DFT results

PET-OMat-S (machine-learned potential) predicts that Mo3ZrNb2N6 (P3m1) has a lowest optical phonon at the zone centre (negative if imaginary) of 79.79 cm⁻¹.

DFT (PBE) gives NbCrCN (P3m1) a lowest optical phonon at the zone centre (negative if imaginary) of 239.6 cm⁻¹.